Calculated properties

## Y3Cu (Immm)
r2SCAN meta-GGA results
Vzz(Cu): 3.19 ×10²¹ V/m²
ηQ(Cu): 0.76
magnitude of CQ(Cu): 17.0 MHz
highest nuclear quadrupole resonance frequency of copper: 9.26 MHz

## Ag2Al2Te3Se (C2)
r2SCAN+rVV10 shifted to the HSE06 gap results
index of refraction at 589 nm for light polarized 31° from the c-axis: 2.95
b-axis refractive index at 589 nm: 2.95
n(589 nm) at 58° from the a axis: 3.00

## Ba2NbWO6 (Fm-3m)
r2SCAN+U results
largest spin magnetic moment in an atom-centered sphere: 1.33 μ_B

## Sc2MgPt (P4/mmm)
r2SCAN meta-GGA results
optical dielectric constant (real part, 633 nm): -5.0
ε″(633 nm): 13

## CrO3 (C2/c)
r2SCAN+rVV10 results
stiffness coefficient c11: 31.7 GPa
stiffness coefficient c12: 4.9 GPa
stiffness coefficient c13: 20.1 GPa
stiffness coefficient c22: 23.0 GPa
stiffness coefficient c23: 19.9 GPa
stiffness coefficient c33: 87.9 GPa

## Mg4Ag3Zn (R-3m)
r2SCAN meta-GGA results
E_form: -0.18 eV/atom

## RaFeOsO6 (P312)
r2SCAN+U results
dNN(Os–O): 1.88 Å
dNN(Fe–O): 2.00 Å
dNN(Ra–O): 2.80 Å

## La6RhZn5 (Immm)
r2SCAN meta-GGA results
n(Zn 3d) per atom summed over filled states: 9.9
centre of gravity of the occupied Zn 3d states with respect to the Fermi energy: -7.19 eV

## MnTeF2 (R-3m)
r2SCAN+U+rVV10 results
unscreened plasma energy of the conduction electrons: 5.93 eV
minimum principal-axis bare plasma energy ħω_p,min: 0.06 eV
lowest volume plasmon energy Ep: 4.86 eV
onset of interband transitions: 2.04 eV
energy width of the transparent range above the plasmon: 0.54 eV
plasmonic quality factor −ε1/ε2 at 633 nm: 4.1

## Na1.5Li1.5FeF6 fluoride garnet
r2SCAN+U results
TN: 1.5 K
magnetic transition temperature (MFA): 3.2 K
Curie-Weiss temperature θCW: -2.8 K
magnon energy bandwidth: 0.40 meV
maximum spin-wave velocity: 0.17 km s⁻¹

## LaPd7 (Fm-3m)
r2SCAN meta-GGA results
bare plasma frequency ωpl: 3.51 eV
Fermi-surface rms average of vF: 3.00 ×10⁵ m/s
electrical resistivity times electron MFP: 14.4 ×10⁻¹⁶ Ω m²

## NaSr2DyF8 (I-4m2)
r2SCAN meta-GGA results
dNN(Dy–F): 2.29 Å
dNN(Na–F): 2.47 Å
dNN(Sr–F): 2.48 Å

## V6WRe (P4/mmm)
r2SCAN meta-GGA results
dNN(V–Re): 2.60 Å
dNN(V–V): 2.60 Å
dNN(V–W): 2.62 Å

## NaSmCoWO6 (P2_1)
r2SCAN+U results
mh* (17° from c): 3.0 mₑ
hole effective mass along the b axis: 7.3 mₑ
hole eff. mass (17° from bc-plane normal): 13 mₑ

## Mg2PtNpO8 (Cmmm)
HSE06 hybrid DFT results
calculated minimum vertical gap between the valence and conduction bands: 1.00 eV

## C16H16Br2O4S2 (C2/c)
r2SCAN+rVV10 results
average Bader volume per C atom: 8.9 Å³
average Bader volume per H atom: 6.6 Å³
average Bader volume per O atom: 13.5 Å³
average Bader volume per S atom: 24.0 Å³
average Bader volume per Br atom: 34.9 Å³

## Pd4Pt4Bi (I4/mmm)
r2SCAN meta-GGA results
volume-normalized absorption cross section of a small nanosphere in water (400–700 nm): 14 μm²/μm³
volume-normalized absorption cross section of a small nanosphere in water (700–1350 nm): 3.1 μm²/μm³

## BaAu2SnSe4 (Ama2)
r2SCAN+rVV10 results
average Ba Bader charge: 1.52 e
average Au Bader charge: -0.01 e
average Sn Bader charge: 1.25 e
average Se Bader charge: -0.69 e

## Sr2IrAgC (P4/mmm)
r2SCAN meta-GGA results
stiffness coefficient c11: 114 GPa
stiffness coefficient c12: 20.2 GPa
stiffness coefficient c13: 19.7 GPa
stiffness coefficient c33: 356 GPa
stiffness coefficient c44: 16.6 GPa
stiffness coefficient c66: 22.5 GPa

## Ba3Ir2O7 (I4/mmm)
r2SCAN meta-GGA results
Fermi-level density of states: 0.42 per eV per atom

## Ta3Sn (Pm-3n)
r2SCAN meta-GGA results
color coordinate L*: 79
a* coordinate in CIELAB color space: 0.00
b* coordinate in CIELAB colour space: 4
metric chroma C*ab: 4

## Hf2TiNbN (P4/mmm)
r2SCAN meta-GGA results
average interband ε₂ between 800 and 2500 nm: 38

## Na3Y2ScO6 (C2/m)
r2SCAN meta-GGA results
hole effective mass along the b axis: 2.8 mₑ
m*h,a: 2.8 mₑ
effective hole mass along the ab-plane normal: 3.7 mₑ

## ScCo6Ge4 (P-6m2)
r2SCAN meta-GGA results
product of resistivity and electron mean free path along the least favourable axis: 43.8 ×10⁻¹⁶ Ω m²